According to r2SCAN+rVV10, Ba2SiSe4 (011) in P21/m, #11 has a surface energy γ of 0.40 J/m2.

According to r2SCAN+rVV10, BiGeTe3 (0001) in P-31m, #162 has a surface energy γ of 0.14 J/m2.

According to r2SCAN+rVV10, Cs4InI5 (310) in I4, #79 has a surface energy γ of 0.18 J/m2.

According to r2SCAN, NaBaBi (10-11) in P-62m, #189 has a surface energy γ of 0.50 J/m2.

At the r2SCAN+rVV10 level, the (100) surface of ScF3 in Pm-3m (remark: may be polar) shows a surface energy γ of 2.15 J/m2.

At the r2SCAN level, Ta6Mo5Fe (101) in Immm, #71 shows a surface energy γ of 3.12 J/m2.

According to r2SCAN, K2In7 (10-10) in P-3m1, #164 has a surface energy γ of 0.33 J/m2.

According to r2SCAN+rVV10, alpha-RbN3 (112) has a surface energy γ of 0.26 J/m2.